crystal & case & functional & remark & result \\
\hline
Zn2SiO4 in the amorphous state & reaction Zn-O + NH3 → Zn-NH2 + H-O of one molecule with one Zn-O bond, site: 1.94 Å Zn–O bond (typical), attacked Zn CN 4 (O), leaving O with 1 Si and 2 Zn neighbours at 106° and 113° to the bond, molecule present, not yet reacted & r²SCAN+rVV10 & a learned potential made the glass; other bonds change too & internuclear distance r between the attacked zinc and the leaving oxygen 1.92 angstrom; distance between the attacked Zn and the N of the molecule 2.85 angstrom; distance d(N–H) between the molecule's N and the H being transferred 1.02 angstrom; r(leaving O···transferred H) 2.72 angstrom \\
ZnSnO3 in the amorphous state & reaction Zn-O + H2 → Zn-H + H-O of one molecule with one Zn-O bond, at one 2 Å bond picked for a low transition state, with the attacked Zn bonded to 4 O, and the leaving O to 1 Zn and 2 Sn at angles of 102° and 117° to the bond, with the molecule beside it, before it reacts & r²SCAN+rVV10 & a learned potential made the glass; other bonds change too & internuclear distance r between the attacked zinc and the leaving oxygen 3.08 angstrom; d(Zn–H) between the attacked atom and the attacking atom from the molecule 1.92 angstrom; r(attacking H···transferred H) 0.79 angstrom; r(leaving O···transferred H) 2.12 angstrom \\